{"formula": "solid Zn(C11H11N2)2 (C11H11N2 has SMILES Cc1cc(C)c(-c2ccccn2)[n-]1)", "case": "molecular crystal, space group P-1, 4 formula units per primitive cell", "xc": "rev-vdW-DF2", "mean Zn-N bond length [Å]": 2.007, "shortest intermolecular C-H contact [Å]": 2.53, "shortest intermolecular H-H contact [Å]": 2.05, "shortest intermolecular N-H contact [Å]": 2.59, "shortest intermolecular Zn-C contact [Å]": 4.06}